gas-phase oxidative addition Pt(acac)2 + CH3CH2I → Pt(C2H5)(acac)2I, acac: acetylacetonate / r²SCAN-D4//ωB97X-D3(BJ) (remark: the same calculation in ωB97M-V missed its lab check on transition metals' reaction enthalpies) / reaction enthalpy at 298 K: -58.1 kJ/mol
gas-phase reaction MoOCl4 + C6H5OH → Mo(OC6H5)(OH)Cl4, second reactant: a molecular model of a phenolic hydroxyl; surface modeled: an oxidised carbon mask, or a resist / PW6B95-D3(BJ)//ωB97X-D3(BJ) (remark: not checked against measurements) / reaction enthalpy at 298 K: 13.1 kJ/mol
insertion SiH(CH3)3(g) + GeH2(g) → CH3GeH2SiH(CH3)CH3(g) / CCSD(T)//ωB97X-D3(BJ) / reaction enthalpy at 298 K: -160.2 kJ/mol
gas-phase abstraction Ru(cymene)(chd) + OH → Ru(cyclo[C(CH(CH2)(CH3))CHCHC(CH3)CHCH])(chd) + H2O, chd: 1,3-cyclohexadiene, cymene: p-cymene / PW6B95-D3(BJ)//ωB97X-D3(BJ) (remark: the same calculation in ωB97M-V missed its lab check on transition metals' reaction enthalpies) / reaction enthalpy at 298 K: -66.5 kJ/mol
insertion Ti(CH3)Cl3(g) + SiF2(g) → Ti(SiF2CH3)Cl3(g) / CCSD(T)//ωB97X-D3(BJ) (remark: the same calculation in ωB97M-V missed its lab check on transition metals' reaction enthalpies) / reaction enthalpy at 298 K: -132.9 kJ/mol
gas-phase ligand-exchange reaction Ga(C2H5)(CH3)2 + Al(CH3)3 → Ga(CH3)3 + Al(C2H5)(CH3)2 / PW6B95-D3(BJ)//ωB97X-D3(BJ) (remark: not checked against measurements) / reaction enthalpy at 298 K: 3.0 kJ/mol
gas-phase abstraction Ru(acac)2(CO)2 + CH3 → Ru(CH3C(O)CHC(CH2)O)(acac)(CO)2 + CH4, acac: acetylacetonate / PBE0-D3(BJ)//ωB97X-D3(BJ) (remark: the same calculation in ωB97M-V missed its lab check on transition metals' reaction enthalpies) / reaction enthalpy at 298 K: -45.9 kJ/mol
homogeneous gas-phase protolytic reaction between MoO2BrI and HI producing MoO2I2 and HBr / r²SCAN-D4//ωB97X-D3(BJ) (remark: the same calculation in ωB97M-V missed its lab check on transition metals' reaction enthalpies) / reaction enthalpy at 298 K: 4.6 kJ/mol
CuI + SiHCl3 → Cu(SiCl3) + HI (silylation, gas phase) / PW6B95-D3(BJ)//ωB97X-D3(BJ) (remark: not checked against measurements) / reaction enthalpy at 298 K: 90.9 kJ/mol
homogeneous gas-phase protolytic reaction between RhCl3 and CH3CH2OH producing Rh(CH3CH2O)Cl2 and HCl / CCSD(T)//ωB97X-D3(BJ) (remark: the same calculation in ωB97M-V missed its lab check on transition metals' reaction enthalpies; a ground state's spin is unsure) / reaction enthalpy at 298 K: -1.1 kJ/mol
gas-phase reaction between Al(C2H5)3 and atomic O yielding Al(CH3CH)(C2H5)2 and OH by abstraction / r²SCAN-D4//ωB97X-D3(BJ) / reaction enthalpy at 298 K: -68.2 kJ/mol
the gas-phase oxidative addition RuCl4 + N2H4 → Ru(NH2)2Cl4 / CCSD(T)//ωB97X-D3(BJ) (remark: the same calculation in ωB97M-V missed its lab check on transition metals' reaction enthalpies; a ground state's spin is unsure; spin-contaminated; a species has a lower, rearranged form; the path may end in a higher isomer of the product) / reaction enthalpy at 298 K: -44.2 kJ/mol